First-principles data

| crystal | case | functional | remark | Mo 3d5/2 BE (vs. EF, one-point calibration to experiment) [eV] | ΔEB(Mo 3d5/2) relative to the substrate line [eV] |
|---|---|---|---|---|---|
| clean Mo(110) | surface Mo atom (bonded to H and 10 Mo; level with the adsorbate-free surface's top heavy atom; one of 2 alike) beside the adsorbed product of the step SiH3(NiPr2) → SiH3* + NiPr2*, 0.89 nm⁻² coverage | PBEsol ΔSCF on r²SCAN+rVV10 geometries | its lab check passed, but had no case like this; the product may have lower forms | 227.59 | -0.31 |